DFT results

We ran HSE on an aluminum substitutional on zinc (Al_Zn) (site 3 of 6) in MgZn6O7 [Cm] (1 out of 18) and found that its calculated widest gap near the Fermi level is 2.565 eV and its calculated gap between filled and empty levels is 0.000 eV. When an antimony substitutional on selenium (Sb_Se) (next to 4 Mg) in Mg3Zn4S5Se2 [R3m] (1 out of 6) is calculated with HSE (remark: doubtful: a hybrid seldom loses a moment, so this one has probably kept a false state from its start), the calculated widest gap near the Fermi level is 1.385 eV, the calculated gap between filled and empty levels is 0.000 eV, the net spin moment of the cell is 0.000 μB and the largest spin moment on one atom is 0.000 μB. We ran HSE on the neutral iron vacancy (V_Fe) in InCuFe2Se4 [I-42m] (periodic cell with 32 atoms) and found that its calculated widest gap near the Fermi level is 1.289 eV, its calculated gap between filled and empty levels is 1.289 eV, its net spin moment of the cell is 6 μB and its largest spin moment on one atom is 3.849 μB. We ran r²SCAN on the neutral tellurium vacancy (V_Te) (site 7 of 7) in ScGeSb3Te7 [P3m1] (periodic cell with 36 atoms) and found that its calculated widest gap near the Fermi level is 0.247 eV and its calculated gap between filled and empty levels is 0.000 eV. When Sr3Hf3HO8 [I4] (far pair) is calculated with r2SCAN+rVV10 (remark: doubtful: the moment doesn't fit the electron count, so bands are partly filled on this k-mesh), the calculated widest gap near the Fermi level is 3.804 eV and the calculated gap between filled and empty levels is 0.000 eV. When Br substituting for Se (site 3 of 5) in Cd7ZnSe5Te3 [P3m1] (1 in 15) is calculated with HSE (remark: doubtful: the k-mesh, or the interpolation on it, may be too coarse), the calculated widest gap near the Fermi level is 0.510 eV. We ran HLE17 on neutral arsenic on the phosphorus site (As_P) (site 3 of 3) in Ga3Al3P5As [P2] (periodic cell with 24 atoms) and found that its calculated widest gap near the Fermi level is 2.148 eV and its calculated gap between filled and empty levels is 2.148 eV. When Ga3Al2As3Sb2 [Cm] is calculated with GGA-PBEsol, the calculated widest gap near the Fermi level is 0.600 eV and the calculated gap between filled and empty levels is 0.600 eV.